{"compound": "BAs:C (F-43m, [C] = 1.1×10²¹ cm⁻³, 3.12% of the As sublattice)", "system": "without spin-orbit coupling, periodic arrangement of neutral dopant atoms, undoped bulk r2SCAN cell dimensions", "method": "r2SCAN", "remark": "the same calculation in HSE06 missed its lab check", "optical effective mass (undoped host with as many holes in rigid bands) [m_e]": 0.347, "unscreened plasma energy (undoped host with as many holes in rigid bands) [eV]": 2.13}
{"compound": "α-Ga2O3:Cl (R-3c) with Cl_O on 2.08% of O sites, 1.3×10²¹ cm⁻³", "system": "without spin-orbit coupling, periodic arrangement of neutral dopant atoms, undoped bulk r2SCAN cell dimensions", "method": "HSE06 on r²SCAN geometries", "remark": "this method missed its lab check", "optical effective mass (undoped host with as many electrons in rigid bands) [m_e]": 0.422, "unscreened plasma energy (undoped host with as many electrons in rigid bands) [eV]": 2.06}
{"compound": "heavily Si-doped InAlP2 (P-4m2) with 6.25% substitution on the In sublattice (6.8×10²⁰ cm⁻³)", "system": "ordered alloy, neutral dopants in a periodic supercell, undoped r2SCAN lattice parameters, without SOC", "method": "r2SCAN", "remark": "the same calculation in HSE06 missed its lab check", "optical effective mass (undoped host with as many electrons in rigid bands) [m_e]": 0.429, "unscreened plasma energy (undoped host with as many electrons in rigid bands) [eV]": 1.48}